Calculated properties

Within EAM (force field), Al1 Co5 Ta2 [C222, no. 21] is found to have a Hill shear modulus of 50.30 GPa, a VRH-averaged elastic modulus E of 138.6 GPa, a Γ-point frequency of the computational cell's topmost phonon branch of 342.1 1/cm, an energy relative to the composition-weighted average of TaAl₃ and TaCo₃ in their I4/mmm forms of 14.87 meV per atom, an isotropic Poisson ratio (VRH) of 0.378 and a longitudinal sound velocity vl (polycrystalline) of 4.838 km/s.
Ba3 In4 O9 [R-3, no. 148] was studied in DFT-PBEsol, where its Hill shear modulus equals 47.04 GPa, its VRH-averaged elastic modulus E equals 124.5 GPa, its C11 equals 199.1 GPa, its C12 equals 88.74 GPa and its C13 equals 63.62 GPa.
Within PET-OMat-S (machine-learned potential), As1 Ge1 Na1 [P3m1, no. 156] is found to have a Hill shear modulus of 17.74 GPa, a VRH-averaged elastic modulus E of 44.96 GPa, a C11 of 77.16 GPa, a C12 of 20.05 GPa, a C13 of 14.99 GPa and a C33 of 45.42 GPa.
Within PET-MAD-S 1.6 (machine-learned potential), Mo3 Nb2 W1 [Amm2, no. 38] is found to have a Hill shear modulus of 72.34 GPa, a VRH-averaged elastic modulus E of 189.1 GPa, an isotropic Poisson ratio (VRH) of 0.307, a longitudinal sound velocity vl (polycrystalline) of 4.853 km/s, a speed of sound (shear waves, polycrystal) of 2.561 km/s and a θD^el of 334.8 K.
Al1 Pd1 Rh2 [I4/mmm, no. 139] was studied in PET-MAD-S 1.6 (machine-learned potential), where its Hill shear modulus equals 65.19 GPa, its VRH-averaged elastic modulus E equals 176.6 GPa, its C11 equals 244.7 GPa, its C12 equals 204.7 GPa, its C13 equals 166.5 GPa and its C33 equals 258.6 GPa.
N2 V1 W1 Zr1 [Cc, no. 9] was studied in MACE-MPA-0 (machine-learned potential), where its Hill shear modulus equals 81.77 GPa, its VRH-averaged elastic modulus E equals 219.9 GPa, its isotropic Poisson ratio (VRH) equals 0.344, its longitudinal sound velocity vl (polycrystalline) equals 5.899 km/s, its speed of sound (shear waves, polycrystal) equals 2.873 km/s and its θD^el equals 421.3 K.
Within PET-OMAD-S (machine-learned potential), C1 Mo2 N1 Ta2 [Pm, no. 6] is found to have a Hill shear modulus of 113.7 GPa, a VRH-averaged elastic modulus E of 298.4 GPa, an isotropic Poisson ratio (VRH) of 0.312, a longitudinal sound velocity vl (polycrystalline) of 5.748 km/s, a speed of sound (shear waves, polycrystal) of 3.002 km/s and a θD^el of 428.3 K.
La1 Ni2 Sb2 Sr1 [P-3m1, no. 164] was studied in SevenNet-l3i5 (machine-learned potential), where its Hill shear modulus equals 28.05 GPa, its VRH-averaged elastic modulus E equals 73.94 GPa, its C11 equals 120.8 GPa, its C12 equals 72.35 GPa, its C13 equals 41.66 GPa and its C33 equals 82.25 GPa.
Ni2 Sn1 [Fd-3m, no. 227] was studied in DFT-PBEsol, where its Hill shear modulus equals 38.01 GPa, its VRH-averaged elastic modulus E equals 105.4 GPa, its C11 equals 174.0 GPa, its C12 equals 144.5 GPa, its C44 equals 70.17 GPa and its isotropic Poisson ratio (VRH) equals 0.386.
Within DFT (r2SCAN), Ge1 Ru2 Zr1 [Fm-3m, no. 225] is found to have a Hill shear modulus of 106.1 GPa, a VRH-averaged elastic modulus E of 275.0 GPa, a C11 of 387.6 GPa, a C12 of 143.2 GPa, a C44 of 96.53 GPa and an isotropic Poisson ratio (VRH) of 0.296.
I1 O1 Rb3 [Pm-3m, no. 221] was studied in PET-MAD-S 1.6 (machine-learned potential), where its Hill shear modulus equals 12.20 GPa, its VRH-averaged elastic modulus E equals 29.94 GPa, its C11 equals 41.12 GPa, its C12 equals 6.90 GPa, its C44 equals 9.70 GPa and its isotropic Poisson ratio (VRH) equals 0.228.
Within SevenNet-l3i5 (machine-learned potential), MgCdCu2O4 [R3m] is found to have a Hill shear modulus of 15.62 GPa, a VRH-averaged elastic modulus E of 44.77 GPa, a C11 of 150.1 GPa, a C12 of 102.2 GPa, a C13 of 86.39 GPa and a C33 of 149.8 GPa.
Within SevenNet-0 (machine-learned potential), O2 Rb2 Zn1 [I4/mmm, no. 139] is found to have a Hill shear modulus of 11.49 GPa, a VRH-averaged elastic modulus E of 29.08 GPa, a C11 of 29.20 GPa, a C12 of 8.74 GPa, a C13 of 14.45 GPa and a C33 of 70.12 GPa.
Ba1 O1 Sn1 Sr2 [P4/mmm, no. 123] was studied in PET-OMAD-S (machine-learned potential), where its Hill shear modulus equals 31.41 GPa, its VRH-averaged elastic modulus E equals 75.99 GPa, its Γ-point frequency of the computational cell's topmost phonon branch equals 245.8 1/cm, its energy relative to the composition-weighted average of Ba₃SnO and Sr₃SnO in their Pm-3m forms equals 22.64 meV per atom, its isotropic Poisson ratio (VRH) equals 0.209 and its longitudinal sound velocity vl (polycrystalline) equals 4.034 km/s.
SrCaMo2O8 [I-4] was studied in DFT-PBEsol, where its Hill shear modulus equals 34.63 GPa, its VRH-averaged elastic modulus E equals 90.26 GPa, its Γ-point frequency of the computational cell's topmost phonon branch equals 880.7 1/cm, its energy relative to the composition-weighted average of CaMoO₄ and SrMoO₄ in their I41/a forms equals 7.353 meV per atom, its isotropic Poisson ratio (VRH) equals 0.303 and its longitudinal sound velocity vl (polycrystalline) equals 5.191 km/s.
Within PET-MAD-S 1.6 (machine-learned potential), sodium hexafluorohafnate (Na₂HfF₆) [P-62m, no. 189] is found to have a Hill shear modulus of 34.16 GPa, a VRH-averaged elastic modulus E of 88.68 GPa, a C11 of 116.1 GPa, a C12 of 57.41 GPa, a C13 of 35.79 GPa and a C33 of 171.5 GPa.
As1 Ba2 La1 O6 [Fm-3m, no. 225] was studied in PET-OMat-S (machine-learned potential), where its Hill shear modulus equals 59.31 GPa, its VRH-averaged elastic modulus E equals 153.7 GPa, its C11 equals 230.7 GPa, its C12 equals 72.41 GPa, its C44 equals 48.82 GPa and its isotropic Poisson ratio (VRH) equals 0.295.
Within PET-MAD-S 1.6 (machine-learned potential), Bi2 Sc1 Si2 Zr1 [P4mm, no. 99] is found to have a Hill shear modulus of 50.28 GPa, a VRH-averaged elastic modulus E of 124.7 GPa, a C11 of 132.0 GPa, a C12 of 63.03 GPa, a C13 of 55.28 GPa and a C33 of 112.1 GPa.
Within PET-OMat-S+D3(BJ) (machine-learned potential), Br6 Ti1 V1 [P-31m, no. 162] is found to have a Hill shear modulus of 7.64 GPa, a VRH-averaged elastic modulus E of 19.61 GPa, a C11 of 25.09 GPa, a C12 of 5.76 GPa, a C13 of 5.48 GPa and a C33 of 63.01 GPa.
Within SevenNet-0 (machine-learned potential), Ag2 Hf1 Pd6 Zr3 [I4mm, no. 107] is found to have a Hill shear modulus of 24.12 GPa, a VRH-averaged elastic modulus E of 68.49 GPa, a Γ-point frequency of the computational cell's topmost phonon branch of 182.8 1/cm, an energy relative to the composition-weighted average of Hf₂Pd₃Ag and Zr₂Pd₃Ag in their P4mm forms of -4.549 meV per atom, an isotropic Poisson ratio (VRH) of 0.420 and a longitudinal sound velocity vl (polycrystalline) of 4.154 km/s.
Ag3 Ga1 In2 Te6 [C2, no. 5] was studied in SevenNet-0 (machine-learned potential), where its Hill shear modulus equals 9.98 GPa, its VRH-averaged elastic modulus E equals 27.35 GPa, its Γ-point frequency of the computational cell's topmost phonon branch equals 174.9 1/cm, its energy relative to the composition-weighted average of AgGaTe₂ and AgInTe₂ in their P-4m2 forms equals 0.252 meV per atom, its isotropic Poisson ratio (VRH) equals 0.371 and its longitudinal sound velocity vl (polycrystalline) equals 2.933 km/s.
Within DFT-PBEsol, CsRb4AgO2Te [P4/mmm] is found to have a Hill shear modulus of 9.34 GPa, a VRH-averaged elastic modulus E of 24.48 GPa, a C11 of 37.46 GPa, a C12 of 9.54 GPa, a C13 of 13.47 GPa and a C33 of 48.26 GPa.
Bi1 Li2 Rb4 Sb1 [Amm2, no. 38] was studied in SevenNet-0+D3(BJ) (machine-learned potential), where its Hill shear modulus equals 6.32 GPa, its VRH-averaged elastic modulus E equals 16.29 GPa, its Γ-point frequency of the computational cell's topmost phonon branch equals 325.9 1/cm, its energy relative to the composition-weighted average of Rb₂LiBi and Rb₂LiSb in their Cmcm forms equals 2.087 meV per atom, its isotropic Poisson ratio (VRH) equals 0.288 and its longitudinal sound velocity vl (polycrystalline) equals 2.417 km/s.
Within PET-OMAD-S+D3(BJ) (machine-learned potential), Li2TlGaTe4 [I-4] is found to have a Hill shear modulus of 10.60 GPa, a VRH-averaged elastic modulus E of 28.51 GPa, a C11 of 38.10 GPa, a C12 of 24.63 GPa, a C13 of 26.89 GPa and a C33 of 45.19 GPa.
Within DFT (r2SCAN), Cu1 O1 Te1 Y1 [P4/nmm, no. 129] is found to have a Hill shear modulus of 36.45 GPa, a VRH-averaged elastic modulus E of 95.29 GPa, a C11 of 173.8 GPa, a C12 of 43.05 GPa and a C13 of 52.37 GPa.
silver thiophosphate (Ag₃PS₄) [P-43m, no. 215] was studied in BLYP, where its Hill shear modulus equals 11.26 GPa, its VRH-averaged elastic modulus E equals 30.90 GPa, its C11 equals 53.28 GPa, its C12 equals 33.45 GPa and its C44 equals 12.27 GPa.
Within SevenNet-0 (machine-learned potential), Cd1 Se3 Te1 Zn3 [P3m1, no. 156] is found to have a Hill shear modulus of 10.65 GPa, a VRH-averaged elastic modulus E of 29.71 GPa, a C11 of 63.15 GPa, a C12 of 37.96 GPa, a C13 of 33.33 GPa and a C33 of 90.20 GPa.
Within PET-OMat-S (machine-learned potential), RbMgSbI6 [P312] is found to have a Hill shear modulus of 4.00 GPa, a VRH-averaged elastic modulus E of 10.47 GPa, a C11 of 20.20 GPa, a C12 of 9.28 GPa, a C13 of 5.91 GPa and a C33 of 8.72 GPa.
Al2 C4 Ta3 Ti3 [P3m1, no. 156] was studied in PET-MAD-S 1.6 (machine-learned potential), where its Hill shear modulus equals 117.2 GPa, its VRH-averaged elastic modulus E equals 278.6 GPa, its C11 equals 303.0 GPa, its C12 equals 77.98 GPa, its C13 equals 82.35 GPa and its C33 equals 255.0 GPa.
Within Stillinger-Weber (force field), Cd2 S2 Te3 Zn3 [R3m, no. 160] is found to have a Hill shear modulus of 27.77 GPa, a VRH-averaged elastic modulus E of 72.80 GPa, a C11 of 106.6 GPa, a C12 of 48.12 GPa, a C13 of 40.94 GPa and a C33 of 104.3 GPa.
MgCdZnS3 [R3m] was studied in SevenNet-0 (machine-learned potential), where its Hill shear modulus equals 20.11 GPa, its VRH-averaged elastic modulus E equals 53.97 GPa, its C11 equals 84.75 GPa, its C12 equals 44.22 GPa, its C13 equals 40.08 GPa and its C33 equals 93.84 GPa.
Within MACE-MPA-0 (machine-learned potential), Cd3ZnTe4 [R3m] is found to have a Hill shear modulus of 13.04 GPa, a VRH-averaged elastic modulus E of 34.88 GPa, a C11 of 56.30 GPa, a C12 of 26.45 GPa, a C13 of 22.68 GPa and a C33 of 66.11 GPa.